PET-OMAD-S+D3(BJ) (machine-learned potential) gives CdTe (space group R3̄m, #166) an elastic constant C44 of 23.93 GPa and a Poisson's ratio (Hill average) of 0.292. In experiments on CdTe (F-43m), the Poisson's ratio is 0.4.